Experiment gives BeSeO4 (phase not stated) a formation enthalpy of -890.36 kJ/mol (298.15 K). the RPA on formation and cohesion (on r²SCAN's orbitals) gives tetragonal beryllium selenate (BeSeO₄) [I4̄] a cohesive energy by the RPA of 4.07 eV per atom and a formation energy by the RPA of -1.50 eV per atom. the RPA on formation and cohesion (on r²SCAN's orbitals) gives Ni5Si3 [P63/mcm] a cohesive energy by the RPA of 4.71 eV per atom and a formation energy by the RPA of -0.371 eV per atom. the RPA on formation and cohesion (on r²SCAN's orbitals) predicts that cubic Mn1 Ni4 Y1 [F4̄3m] has a cohesive energy by the RPA of 4.30 eV per atom. the RPA on formation and cohesion (on r²SCAN's orbitals) predicts that rhombohedral Ca3 Ge1 N3 [R3̄] has a cohesive energy by the RPA of 4.15 eV per atom and a formation energy by the RPA of -0.89 eV per atom. In the lab, SiS2 (Ibam) shows a cohesive energy of 4.21 eV per atom (heats of formation) and a formation enthalpy of -250.6 kJ/mol (298 K). the RPA on formation and cohesion (on r²SCAN's orbitals) predicts that orthorhombic silicon disulfide has a cohesive energy by the RPA of 4.09 eV per atom and a formation energy by the RPA of -0.78 eV per atom. the RPA on formation and cohesion (on r²SCAN's orbitals) gives cubic Fe1 Mn7 [Fm3̄m] a cohesive energy by the RPA of 2.62 eV per atom. In experiments on FeAl (B2, Pm-3m), the formation enthalpy is -50 kJ/mol. the RPA on formation and cohesion (on r²SCAN's orbitals) predicts that tetragonal iron monoaluminide (FeAl) [P4/mmm] has a cohesive energy by the RPA of 3.98 eV per atom and a formation energy by the RPA of -0.258 eV per atom. the RPA on formation and cohesion (on r²SCAN's orbitals) predicts that orthorhombic Bi1 I1 O2 Ra1 [Cmcm] has a cohesive energy by the RPA of 3.98 eV per atom and a formation energy by the RPA of -1.981 eV per atom.